crystal	space group	system	theory	remark	result
cubic ordered Na0.5Li1.5O	Pn-3m, cubic	-	DFT (PBE)	doubtful	hole mass (harmonic mean over directions) 1.538 m_e
Cu3Au-type Pt3Sn	-	under 12 GPa	PET-OMAD-S (machine-learned potential)	without LO-TO splitting	highest zone-center phonon 199 cm-1